## C₁₉H₁₃ClF₂N₂O₂ in P1̄
r2SCAN+rVV10 results
C 2p orbital occupancy per atom: 2.7
mean energy of the filled carbon 2p states measured from the valence band edge: -5.54 eV
H 1s orbital occupancy per atom: 0.7
mean energy of the filled hydrogen 1s states measured from the valence band edge: -6.43 eV
O 2p orbital occupancy per atom: 4.4
mean energy of the filled oxygen 2p states measured from the valence band edge: -4.15 eV

## Ta2MoTe6 in C2/m
r2SCAN+rVV10 results
Ta 5d orbital occupancy per atom: 4.1
occupied Ta 5d band centre relative to EF: -2.67 eV
Mo 4d orbital occupancy per atom: 5.5
occupied Mo 4d band centre relative to EF: -2.25 eV
Te 5s orbital occupancy per atom: 1.8
occupied Te 5s band centre relative to EF: -11.41 eV

## Mn₂CrAl in Fm3̄m
r2SCAN results
Mn 3d orbital occupancy per atom: 5.6
occupied Mn 3d band centre relative to EF: -3.47 eV
Cr 3d orbital occupancy per atom: 5.0
occupied Cr 3d band centre relative to EF: -2.71 eV
Al 3p orbital occupancy per atom: 2.9
occupied Al 3p band centre relative to EF: -3.44 eV

## Cs6PoCl4 in Cmcm
r2SCAN+rVV10 results
Cs 5p orbital occupancy per atom: 6.0
mean energy of the filled cesium 5p states measured from the valence band edge: -9.01 eV
Po 6p orbital occupancy per atom: 5.3
mean energy of the filled polonium 6p states measured from the valence band edge: -0.44 eV
Cl 3p orbital occupancy per atom: 5.8
mean energy of the filled chlorine 3p states measured from the valence band edge: -3.41 eV

## Nb4SnC2P in P-6m2
r2SCAN results
Nb 4d orbital occupancy per atom: 4.1
occupied Nb 4d band centre relative to EF: -3.55 eV
Sn 5s orbital occupancy per atom: 1.4
occupied Sn 5s band centre relative to EF: -7.96 eV
Sn 5p orbital occupancy per atom: 2.7
occupied Sn 5p band centre relative to EF: -3.62 eV

## SrCu4Sn in F-43m
r2SCAN results
Cu 3d orbital occupancy per atom: 9.8
mean energy of the filled copper 3d states measured from the valence band edge: -2.81 eV
Sn 5s orbital occupancy per atom: 1.6
mean energy of the filled tin 5s states measured from the valence band edge: -7.38 eV
Sn 5p orbital occupancy per atom: 3.6
mean energy of the filled tin 5p states measured from the valence band edge: -2.56 eV

## Li₃CmI₆ in C2
r2SCAN+rVV10 results
per-atom curium 6d orbital population (occupied states): 1.9
per-atom curium 5f orbital population (occupied states): 7.2
mean energy of filled Cm 5f states referenced to the top of the valence band: -2.64 eV
I 5p orbital occupancy per atom: 5.4
mean energy of the filled iodine 5p states measured from the valence band edge: -1.48 eV

## Sc₂ZnSn₂ in P4/mbm
r2SCAN results
Sn 5p orbital occupancy per atom: 3.3
occupied Sn 5p band centre relative to EF: -3.19 eV

## LuGeO3Cl in C2/m
r2SCAN results
Lu 5d orbital occupancy per atom: 1.2
mean energy of the filled lutetium 5d states measured from the valence band edge: -2.34 eV
Lu 4f orbital occupancy per atom: 14
mean energy of the filled lutetium 4f states measured from the valence band edge: -1.86 eV
Ge 4s orbital occupancy per atom: 0.6
mean energy of the filled germanium 4s states measured from the valence band edge: -7.20 eV

## SrY₂O₄ in Pnma
r2SCAN results
Y 4d orbital occupancy per atom: 1.2
mean energy of the filled yttrium 4d states measured from the valence band edge: -1.95 eV
O 2p orbital occupancy per atom: 5.0
mean energy of the filled oxygen 2p states measured from the valence band edge: -1.36 eV

## CrHfTiO₆ in P4₂nm
r2SCAN+U results
O 2p orbital occupancy per atom: 4.9
mean energy of the filled oxygen 2p states measured from the valence band edge: -2.97 eV

## ScNiCuAl in F4̄3m
r2SCAN results
Al 3p orbital occupancy per atom: 2.8
occupied Al 3p band centre relative to EF: -3.04 eV